DFT results

crystal; system; method; remark; result
amorphous InGaZnO4 generated with a cooling rate of 3 K/ps; "O atom (bonded to 2 In and 2 Ga; 3.70 Å from the defect) at an O vacancy (charge 0; the missing O was bonded to 3 Ga; nearest metals Ga at 1.7 Å, Ga at 1.9 Å, Ga at 2.4 Å, Ga at 2.8 Å and Zn at 3.3 Å)"; LAK on r²SCAN geometries; "such values missed their lab check; a learned potential made the glass"; C_Q (e²qQ/h) of ¹⁷O 2.84 MHz
amorphous multicomponent oxide with In, Ga and Zn cations in a mole ratio of 2:2:1; O atom (bonded to 3 In and 1 Ga at 2.04 to 2.36 Å), defect-free quenched configuration #6; r2SCAN; "such values missed their lab check; a learned potential made the glass"; "C_Q (e²qQ/h) of ¹⁷O 2.88 MHz; ηQ 0.60"
non-crystalline In-Zn oxide of metal composition In:Zn = 1:1; "O atom (bonded to 3 In and 1 Zn; 3.29 Å from the defect) at interstitial H (charge -1; as a hydroxyl; nearest metals Zn at 2.4 Å, Zn at 2.6 Å, Zn at 2.7 Å, Zn at 2.7 Å and Zn at 2.9 Å)"; r2SCAN; "such values missed their lab check; a learned potential made the glass; it may ionize in a larger cell; metals trap two of the electrons, and in HSE06 such forms are almost never as stable as charge +1; includes a lasting rearrangement of the glass"; "C_Q (e²qQ/h) of ¹⁷O 2.04 MHz; ηQ 0.63"
non-crystalline In-Zn oxide of metal composition In:Zn = 1:3; "O atom (bonded to 4 Zn; 3.78 Å from the defect) at interstitial H (charge -1; as a hydroxyl; nearest metals In at 2.3 Å, Zn at 2.4 Å, Zn at 2.6 Å, In at 2.7 Å and Zn at 2.7 Å)"; HSE06 on r²SCAN geometries; "such values missed their lab check; a learned potential made the glass; it may ionize in a larger cell; metals trap two of the electrons, and in HSE06 such forms are almost never as stable as charge +1"; C_Q (e²qQ/h) of ¹⁷O 5.75 MHz